Simulation summary

A substitutional phosphorus impurity at the gallium site in silver gallium telluride (I-42d, No. 122) (site fraction 1/8) was studied in SevenNet-l3i5+D3(BJ) (machine-learned potential), where its substitutional energy equals 1.61 eV.

Within r2SCAN, neutral copper on the ruthenium site in Sc4RuCu2Zn (R-3m, No. 166) (32-atom host supercell) is found to have an average nearest-neighbor outward relaxation at the defect site of 0.030 Å and a maximum host-atom displacement of 0.034 Å.

TaRh4 (I4/mmm) was studied in HISS, where its average volume per atom equals 14.2 A^3/atom.

Within r2SCAN+rVV10, a neutral vacancy on the tungsten sublattice (site 2 of 3) in Ta2W3S9Se (R3m, No. 160) (45-atom host supercell) is found to have an average nearest-neighbor outward relaxation at the defect site of 0.045 Å and a maximum host-atom displacement of 0.339 Å.

Zr3C2N (P-3m1) was studied in PBEsol, where its DOS within ~0.2 eV of E_F equals 0.181 states/eV per atom, its Hill shear modulus equals 183.4 GPa, its Hill-averaged Young's modulus equals 440.7 GPa, its elastic modulus C11 equals 487.4 GPa, its elastic modulus C12 equals 123.0 GPa and its elastic modulus C13 equals 131.3 GPa.

MgCd4O5 (001) (I4/m, No. 87) (thickness t = 4.6 Å) was studied in PBEsol, where its conduction band minimum below the vacuum level equals 4.53 eV.

Bi substituting for Sb in Sr4SbTe3 (Pm-3m) (1 in 4) was studied in HSE06, where its DOS within ~0.4 eV of E_F equals 0.473 states/eV per atom.

Within r2SCAN, a neutral vacancy on the manganese sublattice in a sheet of TiMn2S6 (27-atom host supercell) is found to have a cell spin magnetic moment of 15 Bohr magnetons and a largest local spin magnetic moment μ_spin of 3.284 Bohr magnetons.

A substitutional sulfur impurity at the tin site in inverse perovskite Ca3SnO (site fraction 1/7) was studied in PBEsol, where its substitutional energy equals 0.41 eV.

L12 Fe3Ga (311) (thickness t = 4.3 Å) was studied in r2SCAN+rVV10 (remark: doubtful: it includes the strain energy of another functional's geometry), where its surface energy equals 2.36 J/m^2.

Within r2SCAN, Hf3Zr13W2P18 (C2) (close pair) is found to have an a-axis lattice constant of 12.33 Å, a b lattice parameter of 11.13 Å, a cell length c of 10.47 Å and a minimum W–W separation of 2.858 Å.

BaIrRhSi2 (I-4m2, No. 119) was studied in r2SCAN, where its a-axis lattice constant equals 4.117 Å and its cell length c equals 12.14 Å.